Relaxed structures from a DFT study of CH on S's site in free-standing monolayer GaS

They can include metastable forms and reference structures, such as a clean host or a free molecule. Learned potentials proposed many of the starting structures, and made any amorphous part.

A slab (CGa72HS71, charge +2, net moment 3 μB), relaxed in r2SCAN+rVV10:
145
Lattice="21.4627 0 0 -10.7314 18.5873 0 0 0 21" pbc="T T F"
S 0 8.286 7.845
S -5.344 17.542 7.847
S 5.344 17.542 7.843
S 0.003 2.065 7.926
S 3.589 2.063 7.93
S 7.174 2.058 7.878
S 10.733 2.064 7.865
S 14.293 2.06 7.868
S 17.872 2.062 7.94
S -1.793 5.176 7.943
S 1.792 5.174 7.926
S 5.382 5.173 7.917
S 8.953 5.164 7.865
S 12.515 5.163 7.865
S 16.082 5.172 7.89
S -3.58 8.277 7.868
S 3.581 8.281 7.879
S 7.16 8.268 7.865
S 10.733 8.261 7.87
S 14.306 8.266 7.866
S -5.364 11.358 7.866
S -1.788 11.364 7.868
S 1.79 11.367 7.864
S 5.366 11.36 7.865
S 8.94 11.352 7.864
S 12.524 11.352 7.865
S -7.139 14.444 7.874
S 7.141 14.444 7.873
S 10.731 14.438 7.904
S -3.57 14.453 7.865
S 0 14.456 7.866
S 3.572 14.452 7.866
S -8.935 17.545 7.939
S 8.934 17.544 7.93
S -1.781 17.551 7.863
S 1.784 17.552 7.867
Ga 10.732 0 8.944
Ga 5.411 3.096 8.938
Ga 8.965 3.105 8.947
Ga 12.506 3.104 8.946
Ga 16.045 3.109 8.94
Ga 19.658 3.106 8.948
Ga 3.597 6.234 8.939
Ga 7.197 6.22 8.947
Ga 10.735 6.201 8.947
Ga 14.277 6.214 8.946
Ga 17.849 6.236 8.941
Ga 0.006 6.263 8.947
Ga -1.788 9.311 8.943
Ga 1.783 9.317 8.943
Ga 5.383 9.308 8.948
Ga 8.95 9.292 8.947
Ga 12.518 9.29 8.947
Ga 16.085 9.303 8.947
Ga 10.732 12.348 8.947
Ga -3.577 12.391 8.945
Ga 0.001 12.397 8.944
Ga 3.578 12.391 8.945
Ga 7.152 12.373 8.947
Ga 14.312 12.371 8.947
Ga 8.922 15.447 8.94
Ga 12.54 15.444 8.939
Ga -5.345 15.48 8.943
Ga -1.782 15.486 8.943
Ga 1.784 15.486 8.944
Ga 5.347 15.482 8.942
Ga 7.096 18.55 8.946
Ga -7.096 18.557 8.945
Ga -3.557 18.57 8.943
Ga 3.563 18.577 8.942
Ga 1.81 3.112 8.968
Ga 10.728 18.565 8.959
Ga 10.732 0 11.383
Ga 1.626 3.005 11.446
Ga 5.389 3.096 11.387
Ga 8.96 3.104 11.386
Ga 12.511 3.103 11.386
Ga 16.067 3.109 11.383
Ga 3.586 6.215 11.387
Ga 7.195 6.218 11.385
Ga 10.735 6.2 11.387
Ga 14.28 6.212 11.384
Ga 17.859 6.217 11.384
Ga 0.005 6.25 11.38
Ga -1.788 9.307 11.383
Ga 1.783 9.313 11.383
Ga 5.38 9.304 11.387
Ga 8.949 9.293 11.388
Ga 12.518 9.29 11.387
Ga 16.088 9.299 11.387
Ga -3.577 12.391 11.384
Ga 0.001 12.396 11.383
Ga 3.578 12.391 11.384
Ga 7.154 12.378 11.387
Ga 10.732 12.35 11.385
Ga 14.311 12.375 11.387
Ga -5.348 15.482 11.383
Ga -1.783 15.487 11.383
Ga 1.785 15.487 11.382
Ga 5.35 15.484 11.383
Ga 8.934 15.466 11.385
Ga 12.53 15.462 11.386
Ga -7.106 18.562 11.381
Ga -3.561 18.572 11.383
Ga 3.567 18.579 11.382
Ga 7.107 18.557 11.379
Ga -0.002 0.189 11.453
Ga -1.623 3.002 11.463
C 0.004 2.065 12.057
S 17.908 2.069 12.35
S -1.781 5.142 12.347
S 3.553 2.067 12.363
S 7.161 2.059 12.445
S 1.778 5.141 12.367
S 5.377 5.169 12.41
S 16.087 5.169 12.435
S 3.575 8.268 12.446
S 10.731 14.444 12.421
S -7.147 14.454 12.449
S -8.957 17.573 12.352
S 8.957 17.573 12.361
S 10.734 2.063 12.464
S 14.306 2.061 12.454
S 8.951 5.163 12.467
S 12.517 5.162 12.467
S -3.575 8.265 12.455
S 0 8.279 12.474
S 7.158 8.267 12.468
S 10.733 8.261 12.464
S 14.308 8.264 12.466
S -5.363 11.359 12.464
S -1.788 11.362 12.457
S 1.79 11.364 12.462
S 5.365 11.361 12.466
S 8.941 11.354 12.469
S 12.523 11.354 12.467
S -3.572 14.454 12.46
S 0.001 14.457 12.459
S 3.575 14.454 12.459
S 7.149 14.456 12.45
S -5.349 17.545 12.471
S 5.35 17.546 12.474
S -1.783 17.552 12.462
S 1.786 17.553 12.457
H -0.003 2.065 13.157

A slab (CGa72HS71, charge +2, net moment 1 μB), relaxed in r2SCAN+rVV10:
145
Lattice="21.4627 0 0 -10.7314 18.5873 0 0 0 21" pbc="T T F"
S 3.595 2.059 7.937
S 7.174 2.057 7.893
S 10.734 2.064 7.89
S 14.294 2.061 7.876
S 1.795 5.177 7.948
S 5.383 5.171 7.929
S 8.953 5.163 7.889
S 12.517 5.163 7.888
S 16.081 5.173 7.881
S -3.58 8.277 7.877
S 0 8.288 7.86
S 3.582 8.281 7.896
S 7.16 8.268 7.889
S 10.734 8.261 7.892
S 14.308 8.264 7.889
S -5.363 11.358 7.892
S -1.788 11.363 7.893
S 1.791 11.366 7.889
S 5.367 11.36 7.886
S 8.941 11.353 7.887
S 12.525 11.352 7.888
S -7.138 14.445 7.889
S 7.141 14.443 7.892
S 10.734 14.438 7.916
S -3.571 14.454 7.891
S 0.002 14.456 7.893
S 3.573 14.452 7.89
S -8.928 17.541 7.94
S -5.343 17.542 7.859
S 5.342 17.541 7.86
S -1.781 17.551 7.889
S 1.786 17.553 7.891
S 0.003 2.064 7.992
S 17.861 2.063 7.964
S -1.798 5.187 7.963
S 8.934 17.541 7.954
Ga 19.642 3.118 8.945
Ga 10.733 0 8.967
Ga 1.835 3.117 8.987
Ga 5.413 3.095 8.958
Ga 8.961 3.103 8.968
Ga 12.512 3.102 8.967
Ga 16.031 3.125 8.961
Ga 3.605 6.236 8.958
Ga 7.194 6.217 8.968
Ga 10.737 6.2 8.968
Ga 14.287 6.208 8.965
Ga 17.83 6.24 8.961
Ga 0.007 6.269 8.964
Ga -1.792 9.305 8.963
Ga 1.784 9.315 8.963
Ga 5.383 9.307 8.969
Ga 8.951 9.292 8.969
Ga 12.52 9.289 8.968
Ga 16.09 9.299 8.967
Ga -3.576 12.391 8.967
Ga 0.002 12.395 8.967
Ga 3.58 12.39 8.968
Ga 7.153 12.372 8.969
Ga 10.733 12.351 8.967
Ga 14.313 12.376 8.968
Ga 8.926 15.438 8.958
Ga 12.543 15.444 8.958
Ga -5.348 15.485 8.963
Ga -1.783 15.487 8.967
Ga 1.786 15.488 8.967
Ga 5.348 15.482 8.962
Ga 7.092 18.546 8.963
Ga 10.739 18.54 8.979
Ga -7.094 18.554 8.963
Ga -3.562 18.572 8.963
Ga 3.564 18.585 8.962
Ga 10.733 0.001 11.406
Ga 14.3 0 11.403
Ga 5.39 3.096 11.403
Ga 8.956 3.102 11.408
Ga 12.517 3.101 11.408
Ga 16.054 3.125 11.398
Ga 3.594 6.215 11.405
Ga 7.191 6.215 11.406
Ga 10.738 6.199 11.409
Ga 14.29 6.207 11.405
Ga 17.841 6.219 11.398
Ga 0.005 6.256 11.396
Ga -1.792 9.301 11.403
Ga 1.783 9.309 11.404
Ga 5.379 9.303 11.409
Ga 8.95 9.292 11.409
Ga 12.521 9.289 11.409
Ga 16.093 9.295 11.408
Ga -3.577 12.39 11.406
Ga 0.001 12.394 11.406
Ga 3.58 12.39 11.407
Ga 7.155 12.378 11.408
Ga 10.733 12.355 11.405
Ga 14.311 12.38 11.408
Ga -5.352 15.487 11.404
Ga -1.784 15.488 11.406
Ga 1.788 15.488 11.406
Ga 5.352 15.485 11.403
Ga 8.938 15.459 11.403
Ga 12.531 15.464 11.402
Ga -7.104 18.559 11.396
Ga -3.567 18.574 11.404
Ga 7.103 18.554 11.395
Ga 0.009 0.178 11.469
Ga -1.629 3.007 11.494
Ga 1.639 3.003 11.466
C 0.006 2.063 12.042
S 3.557 2.064 12.388
S 17.903 2.071 12.355
S -1.785 5.146 12.357
S 1.778 5.141 12.377
S 5.376 5.166 12.436
S 10.734 14.446 12.447
S -8.951 17.572 12.383
S 8.958 17.573 12.369
S 7.158 2.059 12.47
S 10.735 2.064 12.482
S 14.31 2.063 12.485
S 8.951 5.162 12.486
S 12.52 5.162 12.485
S 16.087 5.169 12.481
S -3.574 8.261 12.485
S -0.001 8.278 12.497
S 3.575 8.266 12.468
S 7.158 8.266 12.487
S 10.734 8.26 12.485
S 14.31 8.262 12.484
S -5.364 11.357 12.481
S -1.788 11.358 12.477
S 1.791 11.361 12.482
S 5.367 11.36 12.488
S 8.942 11.355 12.488
S 12.524 11.354 12.486
S -7.148 14.457 12.473
S -3.575 14.455 12.478
S 0.002 14.456 12.479
S 3.577 14.455 12.48
S 7.15 14.457 12.471
S -5.351 17.546 12.498
S 5.35 17.547 12.495
S -1.785 17.554 12.481
S 1.79 17.556 12.477
H -0.019 2.07 13.141

A slab (CGa72HS71, charge +2, net moment 1 μB), relaxed in r2SCAN+rVV10:
145
Lattice="21.4627 0 0 -10.7314 18.5873 0 0 0 21" pbc="T T F"
S 0.103 2.003 7.763
S 17.791 2.006 7.821
S 10.738 2.067 7.837
S 14.305 2.067 7.835
S 1.814 5.173 7.799
S 5.376 5.175 7.831
S 8.946 5.17 7.829
S 12.512 5.166 7.834
S 16.072 5.178 7.799
S -1.785 5.277 7.819
S -3.582 8.267 7.835
S 0.01 8.27 7.827
S 3.584 8.264 7.839
S 7.158 8.259 7.842
S 10.732 8.261 7.845
S 14.303 8.268 7.837
S -5.366 11.358 7.831
S -1.785 11.351 7.832
S 1.791 11.361 7.837
S 12.523 11.358 7.839
S -7.157 14.447 7.83
S -3.57 14.445 7.84
S 10.737 14.448 7.828
S 0.008 14.451 7.828
S 3.576 14.453 7.837
S -8.957 17.545 7.843
S 5.365 17.543 7.827
S 8.951 17.53 7.803
S 1.8 17.554 7.831
S 3.571 2.076 7.874
S 7.162 2.073 7.888
S 5.367 11.355 7.861
S 8.948 11.355 7.865
S 7.157 14.451 7.85
S -5.369 17.546 7.893
S -1.774 17.547 7.862
Ga -1.773 3.09 7.996
Ga 10.756 0.004 8.912
Ga 5.367 3.127 8.911
Ga 8.971 3.122 8.916
Ga 12.512 3.107 8.914
Ga 16.028 3.158 8.913
Ga 0.101 6.238 8.917
Ga 3.598 6.209 8.913
Ga 7.166 6.2 8.918
Ga 10.726 6.2 8.917
Ga 14.277 6.216 8.909
Ga 17.799 6.231 8.912
Ga -1.782 9.298 8.911
Ga 1.802 9.307 8.913
Ga 5.373 9.286 8.919
Ga 8.945 9.284 8.918
Ga 12.515 9.3 8.917
Ga 16.085 9.308 8.914
Ga -7.152 12.384 8.916
Ga -3.574 12.375 8.912
Ga 0 12.389 8.912
Ga 3.572 12.393 8.915
Ga 7.157 12.387 8.918
Ga 10.745 12.392 8.917
Ga -5.367 15.447 8.91
Ga -1.776 15.464 8.911
Ga 1.788 15.486 8.912
Ga 5.358 15.474 8.913
Ga 8.956 15.466 8.913
Ga 12.522 15.469 8.915
Ga 7.172 18.478 8.92
Ga -7.179 18.582 8.912
Ga -3.559 18.58 8.904
Ga 3.58 18.581 8.912
Ga 1.825 3.168 8.97
Ga 10.707 18.506 8.971
Ga 16.062 3.152 11.345
Ga 17.821 6.203 11.343
Ga -1.782 9.292 11.348
Ga 3.585 18.583 11.348
Ga 10.757 0.004 11.35
Ga -0.007 0.171 11.401
Ga 1.621 3.027 11.399
Ga 5.34 3.123 11.355
Ga 8.968 3.121 11.355
Ga 12.521 3.106 11.354
Ga 0.077 6.214 11.351
Ga 3.574 6.182 11.356
Ga 7.161 6.197 11.356
Ga 10.726 6.199 11.357
Ga 14.283 6.212 11.354
Ga 1.799 9.299 11.354
Ga 5.368 9.281 11.359
Ga 8.944 9.284 11.361
Ga 12.516 9.301 11.357
Ga 16.091 9.301 11.354
Ga -7.153 12.388 11.355
Ga -3.574 12.373 11.351
Ga 0.001 12.387 11.352
Ga 3.572 12.392 11.355
Ga 7.158 12.394 11.36
Ga 10.744 12.398 11.357
Ga -5.368 15.447 11.352
Ga -1.776 15.464 11.35
Ga 1.79 15.487 11.351
Ga 5.363 15.48 11.353
Ga 8.968 15.5 11.356
Ga 12.511 15.495 11.352
Ga 7.179 18.511 11.353
Ga -7.181 18.584 11.358
Ga -3.559 18.581 11.358
C 0.086 2.012 12.161
Ga -1.572 2.969 12.165
S 17.864 2.04 12.372
S 3.542 2.073 12.366
S 7.152 2.072 12.372
S 10.741 2.066 12.427
S 14.324 2.069 12.419
S 1.789 5.135 12.432
S -1.778 5.189 12.364
S 5.366 5.169 12.434
S 8.944 5.168 12.443
S 12.517 5.165 12.432
S -3.573 8.247 12.418
S 3.575 8.249 12.425
S 0.005 8.258 12.425
S 7.155 8.256 12.434
S 10.734 8.26 12.43
S 14.307 8.264 12.429
S -1.785 11.346 12.428
S -5.363 11.355 12.434
S 1.789 11.356 12.427
S 5.366 11.356 12.412
S 8.949 11.359 12.411
S 12.524 11.361 12.432
S -3.571 14.444 12.42
S -7.162 14.457 12.43
S 0.008 14.451 12.434
S 3.578 14.456 12.427
S 7.166 14.467 12.413
S 10.737 14.46 12.437
S -5.366 17.545 12.364
S -1.773 17.547 12.398
S -8.969 17.572 12.399
S 1.803 17.556 12.429
S 5.371 17.552 12.427
S 8.97 17.569 12.431
S 16.08 5.174 12.45
H 0.293 1.891 13.237

A slab (CGa72HS71, net moment 1 μB), relaxed in r2SCAN+rVV10:
145
Lattice="21.4627 0 0 -10.7314 18.5873 0 0 0 21" pbc="T T F"
S 3.586 2.062 7.844
S 1.803 5.163 7.843
S -8.935 17.55 7.844
S 8.951 17.543 7.843
S 0.03 2.048 7.91
S 7.159 2.064 7.87
S 10.732 2.065 7.873
S 14.304 2.062 7.863
S 5.37 5.16 7.87
S 8.944 5.163 7.872
S 12.518 5.162 7.876
S 16.089 5.168 7.86
S -3.576 8.267 7.863
S 0.006 8.27 7.854
S 3.582 8.261 7.875
S 7.157 8.26 7.873
S 10.732 8.261 7.874
S 14.308 8.264 7.876
S -5.364 11.359 7.872
S -1.785 11.357 7.873
S 1.793 11.36 7.87
S 5.37 11.357 7.872
S 8.945 11.358 7.873
S 12.521 11.359 7.872
S -7.15 14.454 7.87
S -3.572 14.455 7.867
S 0.003 14.455 7.869
S 3.579 14.453 7.87
S 7.157 14.453 7.875
S 10.736 14.455 7.87
S 5.361 17.546 7.854
S -5.361 17.553 7.865
S -1.784 17.552 7.867
S 1.793 17.554 7.873
S 17.875 2.052 7.955
S -1.782 5.179 7.954
Ga 3.574 0.002 8.938
Ga -1.756 3.08 8.875
Ga 5.36 3.088 8.941
Ga 8.94 3.097 8.947
Ga 12.515 3.095 8.948
Ga 0.066 6.224 8.949
Ga 3.58 6.19 8.943
Ga 7.153 6.193 8.947
Ga 10.726 6.197 8.949
Ga 14.3 6.201 8.947
Ga -5.365 9.3 8.947
Ga -1.78 9.292 8.944
Ga 1.795 9.297 8.943
Ga 5.37 9.293 8.949
Ga 8.942 9.294 8.948
Ga 12.516 9.299 8.949
Ga -7.154 12.395 8.947
Ga -3.575 12.394 8.945
Ga 0.005 12.392 8.944
Ga 3.583 12.389 8.946
Ga 7.157 12.389 8.949
Ga 10.733 12.395 8.947
Ga -8.937 15.5 8.941
Ga -5.363 15.491 8.941
Ga -1.787 15.489 8.943
Ga 1.791 15.486 8.945
Ga 5.366 15.483 8.943
Ga 8.95 15.491 8.943
Ga 7.163 18.516 8.949
Ga -3.577 18.584 8.941
Ga -0.001 18.585 8.945
Ga 3.583 18.582 8.944
Ga 1.847 3.118 8.99
Ga 16.056 3.117 8.951
Ga 17.849 6.222 8.951
Ga 10.744 18.527 8.99
Ga 3.568 0.006 11.381
Ga 7.152 -0.001 11.379
Ga 0.018 0.17 11.417
Ga 1.651 2.998 11.417
Ga 5.332 3.085 11.38
Ga 8.933 3.096 11.384
Ga 12.519 3.094 11.387
Ga 16.077 3.118 11.38
Ga 0.059 6.211 11.38
Ga 3.561 6.165 11.383
Ga 7.147 6.191 11.384
Ga 10.724 6.196 11.386
Ga 14.301 6.201 11.386
Ga 17.859 6.204 11.38
Ga -5.363 9.297 11.386
Ga -1.781 9.289 11.382
Ga 1.793 9.292 11.383
Ga 5.365 9.289 11.385
Ga 8.941 9.295 11.386
Ga 12.516 9.3 11.386
Ga -7.157 12.401 11.384
Ga -3.575 12.394 11.381
Ga 0.005 12.391 11.382
Ga 3.583 12.389 11.383
Ga 7.159 12.395 11.386
Ga 10.733 12.401 11.383
Ga -8.948 15.526 11.38
Ga -5.366 15.493 11.378
Ga -1.788 15.489 11.381
Ga 1.792 15.486 11.382
Ga 5.37 15.486 11.383
Ga 8.962 15.519 11.383
Ga 7.171 18.529 11.381
Ga -0.001 18.585 11.382
Ga 3.586 18.584 11.383
Ga -1.591 2.984 11.506
C 0.04 2.042 12.059
S 17.915 2.064 12.338
S -1.772 5.139 12.338
S 3.552 2.061 12.45
S 7.144 2.064 12.448
S 3.575 8.248 12.448
S -7.158 14.467 12.448
S 7.165 14.466 12.448
S -8.951 17.579 12.45
S -5.365 17.554 12.448
S 10.73 2.064 12.456
S 14.314 2.062 12.463
S 1.784 5.128 12.455
S 5.362 5.154 12.452
S 8.94 5.161 12.459
S 12.518 5.162 12.457
S 16.092 5.167 12.47
S -3.571 8.258 12.463
S 0.004 8.264 12.466
S 7.154 8.258 12.459
S 10.732 8.261 12.46
S 14.309 8.264 12.457
S -5.364 11.361 12.456
S -1.786 11.355 12.451
S 1.792 11.358 12.456
S 5.369 11.357 12.458
S 8.946 11.361 12.459
S 12.521 11.363 12.459
S -3.575 14.456 12.454
S 0.002 14.456 12.455
S 3.58 14.455 12.456
S 10.737 14.465 12.452
S -1.787 17.554 12.455
S 1.793 17.555 12.452
S 5.365 17.55 12.466
S 8.971 17.577 12.455
H -0.01 2.071 13.157

A slab (CGa72HS71, net moment 1 μB), relaxed in r2SCAN+rVV10:
145
Lattice="21.4627 0 0 -10.7314 18.5873 0 0 0 21" pbc="T T F"
S 3.586 2.064 7.846
S 1.803 5.166 7.844
S 8.951 17.545 7.845
S -8.935 17.552 7.846
S 0.029 2.052 7.914
S 7.159 2.067 7.872
S 10.732 2.067 7.875
S 14.303 2.065 7.864
S 5.371 5.163 7.872
S 8.944 5.165 7.875
S 12.518 5.165 7.878
S 16.089 5.171 7.86
S -3.576 8.271 7.864
S 0.006 8.273 7.855
S 3.582 8.264 7.877
S 7.157 8.263 7.876
S 10.732 8.264 7.877
S 14.308 8.267 7.878
S -5.364 11.362 7.875
S -1.785 11.36 7.875
S 1.793 11.363 7.872
S 5.37 11.36 7.875
S 8.945 11.361 7.876
S 12.521 11.362 7.875
S -7.15 14.457 7.872
S -3.572 14.457 7.87
S 0.003 14.458 7.872
S 3.578 14.455 7.872
S 7.157 14.455 7.877
S 10.736 14.457 7.872
S 5.361 17.548 7.855
S -5.361 17.555 7.867
S -1.784 17.555 7.87
S 1.792 17.556 7.875
S 17.874 2.055 7.952
S -1.782 5.184 7.953
Ga 3.575 0.005 8.94
Ga 7.155 0 8.944
Ga 10.731 0 8.947
Ga -1.759 3.084 8.874
Ga 5.36 3.091 8.943
Ga 8.94 3.1 8.949
Ga 12.515 3.098 8.949
Ga 0.066 6.227 8.949
Ga 3.58 6.192 8.945
Ga 7.153 6.196 8.949
Ga 14.3 6.204 8.948
Ga -5.365 9.303 8.949
Ga -1.781 9.295 8.945
Ga 1.795 9.3 8.945
Ga -7.154 12.398 8.949
Ga -3.575 12.397 8.947
Ga 0.005 12.395 8.947
Ga 3.583 12.392 8.948
Ga 10.733 12.397 8.949
Ga -8.937 15.502 8.943
Ga -5.363 15.494 8.944
Ga -1.787 15.492 8.946
Ga 1.791 15.488 8.947
Ga 5.366 15.486 8.945
Ga 8.95 15.493 8.945
Ga 7.163 18.52 8.949
Ga 3.583 18.585 8.945
Ga 1.848 3.121 8.991
Ga 16.056 3.12 8.951
Ga 10.726 6.2 8.951
Ga 17.849 6.225 8.951
Ga 5.37 9.296 8.951
Ga 8.942 9.297 8.951
Ga 12.517 9.301 8.951
Ga 7.157 12.392 8.951
Ga 10.744 18.529 8.991
Ga 3.568 0.008 11.383
Ga 7.152 0.002 11.381
Ga 10.731 0.001 11.384
Ga 14.317 -0.001 11.383
Ga 0.018 0.173 11.417
Ga 1.651 3.001 11.418
Ga 5.332 3.088 11.382
Ga 8.934 3.099 11.386
Ga 12.519 3.097 11.388
Ga 16.077 3.12 11.38
Ga 0.059 6.213 11.381
Ga 3.561 6.168 11.385
Ga 7.148 6.194 11.386
Ga 10.725 6.199 11.388
Ga 14.301 6.203 11.388
Ga 17.859 6.207 11.38
Ga -5.362 9.3 11.388
Ga -1.781 9.291 11.384
Ga 1.794 9.295 11.385
Ga 5.365 9.291 11.388
Ga 8.941 9.298 11.389
Ga 12.517 9.303 11.388
Ga -7.157 12.404 11.386
Ga -3.575 12.397 11.384
Ga 0.005 12.393 11.384
Ga 3.583 12.392 11.386
Ga 7.159 12.398 11.388
Ga 10.733 12.403 11.386
Ga -8.948 15.528 11.382
Ga -5.365 15.495 11.381
Ga -1.787 15.492 11.384
Ga 1.792 15.489 11.384
Ga 5.37 15.489 11.385
Ga 8.961 15.522 11.385
Ga 7.171 18.532 11.38
Ga -1.59 2.987 11.505
C 0.04 2.046 12.058
S 17.916 2.067 12.338
S -1.772 5.141 12.338
S 3.552 2.064 12.451
S 7.144 2.067 12.451
S 10.731 2.067 12.458
S 14.315 2.065 12.464
S 1.783 5.131 12.456
S 5.362 5.157 12.454
S 8.94 5.164 12.461
S 12.519 5.164 12.459
S 16.093 5.169 12.47
S -3.571 8.26 12.464
S 0.004 8.266 12.467
S 3.575 8.251 12.451
S 7.154 8.26 12.462
S 10.732 8.264 12.462
S 14.31 8.266 12.459
S -5.364 11.364 12.458
S -1.786 11.357 12.454
S 1.793 11.36 12.458
S 5.369 11.36 12.461
S 8.946 11.364 12.462
S 12.521 11.366 12.461
S -7.158 14.47 12.451
S -3.575 14.459 12.457
S 0.003 14.458 12.458
S 3.581 14.458 12.458
S 7.165 14.469 12.451
S 10.737 14.468 12.454
S -8.951 17.582 12.451
S -5.365 17.557 12.45
S -1.787 17.557 12.457
S 1.794 17.558 12.453
S 5.366 17.554 12.467
S 8.971 17.58 12.455
H -0.011 2.073 13.156

A slab (CGa72HS71, charge +1), relaxed in r2SCAN+rVV10:
145
Lattice="21.4627 0 0 -10.7314 18.5873 0 0 0 21" pbc="T T F"
S 0.107 2.003 7.775
S 17.794 2.007 7.831
S 3.582 2.069 7.835
S 7.158 2.063 7.833
S 10.728 2.063 7.832
S 14.301 2.066 7.833
S 1.819 5.165 7.805
S 5.377 5.162 7.832
S 8.942 5.161 7.836
S 12.509 5.164 7.835
S 16.071 5.178 7.797
S -1.784 5.271 7.833
S -3.582 8.267 7.834
S 0.012 8.269 7.825
S 3.587 8.264 7.838
S 7.158 8.26 7.837
S 10.729 8.262 7.836
S 14.302 8.269 7.836
S -5.366 11.362 7.833
S -1.785 11.354 7.835
S 1.794 11.361 7.832
S 5.37 11.356 7.836
S 8.945 11.355 7.837
S 12.521 11.359 7.835
S 3.578 14.45 7.831
S 7.157 14.446 7.837
S 10.738 14.447 7.831
S -7.15 14.454 7.833
S -3.573 14.454 7.833
S 0.003 14.454 7.833
S -8.943 17.549 7.834
S 5.364 17.539 7.824
S 8.955 17.527 7.803
S -5.364 17.554 7.828
S -1.785 17.552 7.832
S 1.794 17.554 7.834
Ga -1.766 3.084 8.019
Ga 5.378 3.096 8.912
Ga 8.939 3.097 8.912
Ga 12.497 3.1 8.911
Ga 16.022 3.156 8.911
Ga 0.112 6.237 8.918
Ga 3.609 6.204 8.911
Ga 7.16 6.198 8.914
Ga 10.717 6.202 8.913
Ga 14.273 6.216 8.906
Ga 17.797 6.231 8.912
Ga -1.779 9.299 8.91
Ga 1.808 9.308 8.91
Ga 5.378 9.296 8.916
Ga 8.942 9.294 8.915
Ga 12.507 9.302 8.913
Ga 16.084 9.312 8.911
Ga -7.156 12.395 8.913
Ga -3.575 12.395 8.909
Ga 0.006 12.392 8.909
Ga 3.584 12.387 8.912
Ga 7.158 12.379 8.915
Ga 10.732 12.385 8.913
Ga -8.935 15.479 8.912
Ga -5.362 15.49 8.908
Ga -1.787 15.488 8.908
Ga 1.791 15.484 8.909
Ga 5.363 15.465 8.909
Ga 8.952 15.458 8.91
Ga 7.174 18.469 8.916
Ga -7.147 18.583 8.914
Ga -3.576 18.583 8.908
Ga -0.002 18.584 8.909
Ga 3.576 18.576 8.908
Ga 1.866 3.148 8.97
Ga 10.726 18.494 8.968
Ga 12.506 3.099 11.349
Ga 16.057 3.15 11.341
Ga 0.088 6.214 11.349
Ga 14.279 6.212 11.35
Ga 17.82 6.204 11.342
Ga -1.779 9.294 11.345
Ga -3.575 12.393 11.347
Ga 0.006 12.39 11.348
Ga -8.946 15.506 11.349
Ga -5.364 15.491 11.347
Ga -1.787 15.488 11.346
Ga 1.792 15.485 11.347
Ga 5.368 15.472 11.349
Ga 7.182 18.502 11.347
Ga -3.577 18.584 11.347
Ga -0.001 18.584 11.346
Ga 3.582 18.578 11.343
Ga 0.012 0.161 11.396
Ga 1.655 3.007 11.397
Ga 5.349 3.092 11.35
Ga 8.935 3.096 11.351
Ga 3.584 6.176 11.354
Ga 7.154 6.195 11.352
Ga 10.717 6.201 11.352
Ga -5.374 9.305 11.35
Ga 1.805 9.3 11.35
Ga 5.372 9.291 11.354
Ga 8.941 9.295 11.354
Ga 12.508 9.303 11.352
Ga -7.157 12.399 11.351
Ga 3.584 12.387 11.351
Ga 7.16 12.387 11.354
Ga 10.732 12.392 11.352
Ga 8.964 15.493 11.353
Ga -7.151 18.585 11.351
C 0.098 2.008 12.145
Ga -1.559 2.965 12.135
S 17.873 2.042 12.351
S 3.552 2.065 12.403
S 7.147 2.062 12.42
S 10.732 2.062 12.424
S 14.321 2.067 12.413
S 1.794 5.129 12.426
S -1.775 5.185 12.351
S 5.368 5.156 12.427
S 8.941 5.16 12.428
S 12.514 5.163 12.423
S 16.078 5.174 12.447
S -3.573 8.249 12.415
S 3.578 8.249 12.42
S 0.007 8.259 12.424
S 7.156 8.258 12.43
S 10.73 8.261 12.429
S 14.305 8.266 12.423
S -5.363 11.359 12.425
S -1.786 11.35 12.419
S 1.793 11.357 12.426
S 5.369 11.357 12.428
S 8.946 11.359 12.43
S 12.521 11.362 12.428
S -7.156 14.464 12.421
S -3.574 14.454 12.421
S 0.004 14.454 12.421
S 3.58 14.454 12.425
S 7.165 14.461 12.418
S 10.738 14.458 12.426
S 5.371 17.549 12.422
S -8.956 17.576 12.402
S -5.362 17.552 12.423
S -1.784 17.553 12.421
S 1.797 17.556 12.418
S 8.974 17.567 12.424
H 0.291 1.894 13.225
